Calculated properties

formula; symmetry; method; remark; mixing enthalpy with respect to C2/m K2CaSn2S4 and C2/m K2CaGe2S4 [meV atom⁻¹]
K2CaSnGeS4; Cm; AM05; doubtful: the cell and its end members may not have kept one structure; 1.684